First-principles data

formula  case  method  remark  result
near-interface Ge dangling bond with two Si and one Ge back-bonds at SiO₂ on strain-relaxed Si₀.₅Ge₀.₅(001)  1.4 Å into the Si0.5Ge0.5 from interface 1, total charge 0, reaction: Ge• + HF → Ge-F + H  HSE06 hybrid DFT  one path at one site in one model; the released atom ends up bonded, not free; not checked against measurements  energy change from the isolated neutral dangling bond and gaseous HF to the initial state -0.06 eV; ΔETS vs. DB⁰ + HF(g) 1.74 eV; energy of the reaction-path end point relative to the neutral dangling bond and HF at infinite separation 0.59 eV
Ge DB with Ge_2O backbonding near the GeO₂/Ge(001) interface  0.9 Å into the Ge from interface 1, total charge 0, reaction: Ge• + HF → Ge-F + H  LC-ωPBE  one path at one site in one model; not checked against measurements  energy change from the isolated neutral dangling bond and gaseous HF to the initial state -0.02 eV; asymptotic reaction energy (separated reactants to separated products) 1.17 eV
silicon dangling bond with two N neighbors and one O neighbor, near the interface between Si(001) and Si₂N₂O  3.4 Å into the amorphous Si2N2O from interface 2, total charge 0, reaction: Si• + HF → Si-F + H  HISS  one path at one site in one model; the released atom ends up bonded, not free; an end point may not be fully relaxed; the path dips below its start; the reactants have a lower arrangement; not checked against measurements  energy change from the isolated neutral dangling bond and gaseous HF to the initial state 0.30 eV
germanium dangling bond with three silicon neighbors near the interface between SiO₂ and relaxed Si₀.₇₅Ge₀.₂₅(001)  0.5 Å into the Si0.75Ge0.25 from interface 2, total charge 0, reaction: Ge• + HF → Ge-F + H  HISS  one path at one site in one model; the released atom ends up bonded, not free; not checked against measurements  energy change from the isolated neutral dangling bond and gaseous HF to the initial state 0.00 eV; ΔETS vs. DB⁰ + HF(g) 1.46 eV
Si dangling bond back-bonded to three Si atoms near the HfSiO₄/Si(001) interface  0.5 Å into the Si from interface 2, the lower (001) face of Si against HfSiO4, total charge 0, reaction: Si• + HF → Si-F + H  HISS  one path at one site in one model; the released atom ends up bonded, not free; not checked against measurements  energy change from the isolated neutral dangling bond and gaseous HF to the initial state -0.28 eV; ΔETS vs. DB⁰ + HF(g) 1.37 eV; energy of the reaction-path end point relative to the neutral dangling bond and HF at infinite separation -0.47 eV